[DFT-HSE06] CoNi7Ge4 (space group Pm), neutral nickel-site vacancy (V_Ni) (site 3 of 7), 24-atom cell: density of states within about 0.4 eV of the Fermi energy = 0.308 states/eV per atom
[DFT-HSE06] Pt2PdAu9 (space group P4/mmm): density of states within about 0.4 eV of the Fermi energy = 0.274 states/eV per atom
[DFT-PBEsol] PbSnSe2 (space group P4/nmm), chlorine dopant on a selenium site (Cl_Se) (next to 1 Pb and 5 Sn), 6.25% Cl: cell parameter a = 4.272 Å, lattice parameter c = 12.07 Å, average distance from the dopant site to its 6 nearest neighbors = 3.091 Å, relative change in mean atomic volume = 0.952 %
[r²SCAN+rVV10] Zr2Co2Al (010) (space group Immm), 7.8 Å film: work function Φ = 4.27 eV
[rev-vdW-DF2] TiVMo6 (space group P4/mmm), Sn substituting for V, 1 in 4: density of states within about 0.4 eV of the Fermi energy = 0.734 states/eV per atom
[DFT-r2SCAN] YbAl2Si2 (11-20) (space group P-3m1), 4.1 Å film: EA = 3.91 eV
[rev-vdW-DF2] Hf3Zn3N (space group Fd-3m): density of states within about 0.4 eV of the Fermi energy = 0.583 states/eV per atom
[MS-B86bl] AcHBrI (space group R3m), chlorine dopant on a bromine site (Cl_Br), 1 in 7 (remark: doubtful: it includes the strain energy of another functional's geometry): substitution energy E_sub = -0.38 eV
[DFT-HSE06] Hf6ZnSn2, (10-10)-oriented film, about 13 Å thick (on the ordered crystal's own axes) (remark: doubtful: the average over energy may be far from the value at the Fermi level itself, and can even change the other way): density of states within about 0.2 eV of the Fermi energy = 0.681 states/eV per atom
[r²SCANh] ordered Mg0.5Cd0.5S0.5Se0.5 (space group Pmc21): computed width of the largest electronic gap close to E_F = 2.945 eV, computed ε(lowest unoccupied) − ε(highest occupied) = 2.945 eV
[DFT-r2SCAN] WC-type zirconium monotelluride, strontium dopant on a zirconium site (Sr_Zr), 1 in 18: cell parameter a = 3.837 Å, lattice parameter c = 3.892 Å, average distance from the dopant site to its 6 nearest neighbors = 3.050 Å, relative change in mean atomic volume = 2.254 %
[DFT-HSE06] titanium (Ti) (space group P6/mmm), substitutional zinc (Zn_Ti) (11-fold site), 1 in 36: substitution energy E_sub = 0.20 eV
[DFT-PBEsol] FeCo2Ni (space group P4mm): second-order elastic constant C12 = 63.89 GPa, second-order elastic constant C13 = 180.5 GPa, second-order elastic constant C33 = 327.5 GPa, second-order elastic constant C44 = 146.7 GPa, maximum local spin moment = 2.510 μ_B, ν_H = 0.293
[r²SCAN+rVV10] Cd2SeTe (space group Pmn21), (100) surface, 8.9 Å film: EA = 4.01 eV
[DFT (LDA)] platinum monoboride (PtB) (space group P-3m1): density of states within about 0.2 eV of the Fermi energy = 0.095 states/eV per atom
[PET-MAD-S 1.6 (machine-learned potential)] Rb2BaCd2S4 (space group C2/m): bulk modulus B_0 = 17 GPa